Computed values

With Boltzmann equation in r2SCAN+rVV10, we obtain for Zn4BiSb7 (P21) (temperature: 300) a mean κ_lat at T = 300 K obtained by solving the phonon Boltzmann equation with r2SCAN force constants of 4.87 W/(m K), a lattice contribution to the thermal conductivity along the least conducting axis at 300 K, calculated by solving the BTE with the r²SCAN functional of 4.08 W/(m K), a κL anisotropy (max/min) at 300 K from the r²SCAN phonon BTE of 1.31, a mean fractional phonon linewidth at T = 300 K from r²SCAN Boltzmann transport calculations of 1.03 % and a fraction of the phonon thermal conductivity carried by interband tunneling at 300 K (r2SCAN BTE) of 1.37 %.

Calculations on K3BaYZrSb4 (P1) with HSE yield a calculated VBM–CBM gap of 1.1 eV.

Calculations on cubic TiCoBi (F-43m) with Meep, on r2SCAN with the gap of HSE06 yield a wire grid polarizer contrast ratio at 365 nm of 39.3 dB and a 365 nm transmittance as a wire-grid polarizer of 63 %.

Calculations on cubic Ti3MoC4 (Pm-3m) with r²SCAN yield an atomic volume of 10 A^3/atom.

Calculations on cubic Ir3InB (Pm-3m) with r²SCAN yield an elastic shear modulus of 106 GPa and a Young's modulus E of 280 GPa.

Calculations on orthorhombic Mg2NbO2F3 (Pmn21) with r²SCAN yield an elastic shear modulus of 58 GPa and a Young's modulus E of 140 GPa.

Calculations on NdDyNi3P3O (P4/nmm) with revTPSS yield a D_calc of 7.54 g/cc and a density of states at the Fermi level of 0.46 per eV per atom.

In experiments on NbO2 (I41/a), the formation enthalpy is -795 kJ/mol (298 K). With r2SCAN+rVV10, we obtain for monoclinic NbO2 (C2/m) an enthalpy of formation of -2.8 eV/atom.